IrNiSi2 (Pmc2_1) / PBE / frequency of the lowest Γ-point optical mode (negative values denote imaginary frequencies): 115.5 cm^-1
In2Al3P2As3 (R3m) / PET-OMat-S (machine-learned potential) / K_0: 63 GPa
ordered ZnS0.5Se0.5 (P-4m2), neutral antisite Se on the S sublattice (SeS), 32-atom supercell at +3% equibiaxial strain parallel to (001), pure elements as reservoirs / SCAN (remark: doubtful: it includes the strain energy of another functional's geometry) / defect formation energy: 0.2 eV
cubic disilver oxide(111) surface (Pn-3m), 10.9 Å thin film / RPBE / ionisation energy: 4.8 eV